{"formula": "β-Si3N4", "sg": "P63/m", "case": "Pb on Si's site, charge -1, spin 1/2, about Cs symmetry, nucleus: Pb with 4 N at 2.12 to 2.15 Å, part of the defect and with the most spin", "xc": "HSE", "remark": "this charge is never the stable one; the isotropic part lacks core polarization", "principal ²⁰⁷Pb hyperfine value (smallest in size) [MHz]": 33745, "principal ²⁰⁷Pb hyperfine value (middle in size) [MHz]": 33815, "principal ²⁰⁷Pb hyperfine value (largest in size) [MHz]": 33868}